GeO₅Sn₃ (#4), neutral V_Sn center (site 2 of 3), 36-atom simulation cell, with respect to the elemental phases
functional: vdW-DF2
remark: doubtful: it includes the strain energy of another functional's geometry
formation energy: 2.87 eV

Al₂As₃B₃Sb₂ (#5), Ga_Al center (site 2 of 2), 1 in every 10 substituted
functional: r2SCAN
substitution energy: 0.07 eV

AgAl₈ (#139), (101) facet, 10.9 Å thick
functional: PBEsol
density of states within about 0.2 eV of the Fermi level: 0.458 states/eV per atom

C₃Hf₄N, slab model of the (110) surface, thickness ≈ 11 Å, indexed as {100} in the underlying cubic cell
functional: EV93
work function: 2.74 eV

Ir₃Rh (#194)
functional: BLYP
density of states within about 0.4 eV of the Fermi level: 1.198 states/eV per atom

MoWCrPdN (Pmmm)
functional: MACE-MPA-0 (machine-learned potential)
volume: 13.2 Å³/atom

La6Co2N (C2/m), (110) surface, 14.9 Å film
functional: HSE06
work function: 2.51 eV

Mn₄VZr (#216), neutral vanadium-on-Zr antisite defect, 24-atom simulation cell, with respect to the elemental phases
functional: PBEsol
formation energy: 0.22 eV

RhPt2Bi4 (C2/m)
functional: r2SCAN
shortest distance between two atoms: 2.770 Å

La₂N₆P₂Sr (#2), neutral V_P center, 33-atom supercell
functional: HSE06
calculated widest gap near the Fermi level: 1.978 eV
calculated gap between filled and empty levels: 1.978 eV
net spin moment of the cell: 1 μB
largest spin moment on one atom: 0.194 μB

Hf2ZrTiTe8 (C2/m), sheet, 1 layer
functional: r2SCAN+rVV10
formation energy: -0.86 eV/atom

CN₆Zr₇ (#12), neutral V_N center (site 1 of 3), 42-atom simulation cell, with respect to the elemental phases
functional: PBEsol
formation energy: 3.34 eV